We ran SCAN+rVV10 on KMgSbBr2Cl4 [C2] and found that its electron effective mass is 1.30 m_e.
When RbIn2TiCl6 [R3] (ε_biax = -1.5% in the (0001) plane) is calculated with GGA-PBEsol, the volume is 30 Å³/atom.
When TaMoN [P4/nmm] (under uniaxial strain of +2% in the [001] direction) is calculated with rSCAN, the reflectance at 589 nm is 51.41 %, the refractive index at 589 nm is 3.628, the extinction coefficient at 589 nm is 2.906, the refractive index at 193 nm is 1.488 and the extinction coefficient at 193 nm is 2.649.
We ran r2SCANh on AuHg2GaTe4 [I-4] (remark: doubtful: the run may have ended in a false, metastable or unconverged electronic or spin state) and found that its calculated band gap is 0.2 eV.